Simulation summary

Formula & Space group & System & Method & Average O 1s binding energy in the initial-state approximation [eV] & Range of initial-state O 1s binding energies across sites [eV] \\
\hline
Y$_3$GaO$_6$ & Cmc2$_1$, #36 & element: O & r2SCAN, initial state alone & 526.18 & 0.84 \\